First-principles data

r2SCAN predicts that Nb2Pd9Pt intermetallic (P4/mmm) has an interband contribution to ε2 at 0.5 eV of 46, an interband contribution to ε2 at 0.75 eV of 45, an interband contribution to ε2 at 1 eV of 51, an interband contribution to ε2 at 1.25 eV of 64, an interband contribution to ε2 at 1.5 eV of 52 and an interband contribution to ε2 at 2 eV of 36.
r2SCAN gives CoInSn4 (C2/c) a Co 3d electron count per atom (filled states) of 8.0, a mean energy of the filled cobalt 3d states measured from the Fermi level of -1.89 eV, an In 5s electron count per atom (filled states) of 1.3, a mean energy of the filled indium 5s states measured from the Fermi level of -4.82 eV, an In 5p electron count per atom (filled states) of 1.8 and a mean energy of the filled indium 5p states measured from the Fermi level of -4.04 eV.
HSE06 gives SbP2O7 (P2_1/c) a calculated minimum direct band gap of 4.26 eV, a calculated band gap in the presence of spin-orbit coupling of 4.22 eV and a calculated direct band gap with SOC of 4.26 eV.
r2SCAN+rVV10 predicts that Cu2MnSnTe2Se2 (C2) has a Sn 5p electron count per atom (filled states) of 2.1, a Te 5s electron count per atom (filled states) of 1.8, a centroid of the occupied Te 5s PDOS (E_VBM = 0) of -11.73 eV, a Te 5p electron count per atom (filled states) of 4.6, a centroid of the occupied Te 5p PDOS (E_VBM = 0) of -3.19 eV and a Se 4p electron count per atom (filled states) of 4.8.
r2SCAN predicts that RhPt8 (I4/mmm) has an elastic constant C11 of 374 GPa, an elastic constant C12 of 167 GPa, an elastic constant C13 of 222 GPa, an elastic constant C33 of 332 GPa, an elastic constant C44 of 104 GPa and an elastic constant C66 of 55.3 GPa.
HSE06 gives the sodium barium ruthenium oxide NaBa3Ru2O9 (P6_3/mmc) a calculated band gap of 0.00 eV.
r2SCAN+U gives the strontium yttrium tungsten oxide Sr2YWO6 (P2_1/c) a VB effective density of states at 300 K of 1.7e+20 cm⁻³, a splitting between the top valence band and the next same-spin band of 0.00 eV and a depth of the opposite-spin valence-band top below the VBM of 2.54 eV.
r2SCAN+rVV10 shifted to the HSE06 gap predicts that PuHCl (R-3m) has a refractive index perpendicular to the c axis at 589 nm of 2.43 and a c-axis refractive index at 589 nm of 2.54.
r2SCAN+rVV10 gives the platinum rhodium oxide Pt2RhO6 (C2/m) a volume per atom of 11.6 Å³ per atom.
r2SCAN predicts that the sodium copper telluride NaCu3Te2 (R-3m) has a volume per atom of 20.6 Å³ per atom.
r2SCAN predicts that PdSe2S2 (P-1) has a real part of the dielectric constant at a wavelength of 633 nm of -1.9 and an ε2 at 633 nm of 8.8.
r2SCAN gives Y2AuIn intermetallic (P4/mmm) a plasma energy of 4.34 eV, a Fermi-surface rms average of vF of 5.40 ×10⁵ m/s, a ρ0 × λ of 15.7 ×10⁻¹⁶ Ω m², a plasma frequency along the direction where it is lowest of 4.26 eV, a maximum plasma frequency of 4.49 eV and a resistivity × MFP along the best axis of 13.8 ×10⁻¹⁶ Ω m².